When Sc3HfPt4 in Pmmm is calculated with r²SCAN, the visible light transmittance of a 10 nm film is 56 %, the spectral extent of optical hyperbolicity is 0.00 eV and the mean ε2 over 800–2500 nm (interband only, no Drude term) is 15.
We ran r2SCAN+rVV10 on ScTe5 in Cm and found that its EFG V<sub>zz</sub> (Sc) is 1.03 ×10²¹ V/m², its Sc quadrupolar asymmetry parameter η<sub>Q</sub> is 0.97, its modulus of the scandium nuclear quadrupole coupling e²Qq/h is 5.48 MHz and its highest pure quadrupole resonance frequency of scandium is 1.06 MHz.
When Zr<sub>3</sub>C<sub>2</sub>Bi in P6<sub>3</sub>/mmc is calculated with r²SCAN, the calculated E<sub>g</sub> is 0.00 eV.
When LuCuOS in P4/nmm is calculated with r²SCAN, the avg. Bader charge (Lu) is 2.14 e, the avg. Bader charge (Cu) is 0.42 e, the avg. Bader charge (O) is -1.39 e and the avg. Bader charge (S) is -1.17 e.